Simulation summary

Compound, Case, Theory, Remark, Stable charge across the gap of Si0.75Ge0.25 [e]
Ge on Si's site near the interface of SiO2 on Si0.75Ge0.25(110) strained to Si, "2.0 Å into the amorphous SiO2 from interface 1, at a site bonded to 4 O", HISS, one site in one model; shallow levels aren't counted, 0.00
B on Si's site near the interface of pseudomorphic Si0.75Ge0.25 on Si(001), 0.7 Å into the Si0.75Ge0.25 from interface 1, hybrid DFT (HSE06), one site in one model; shallow levels aren't counted, -1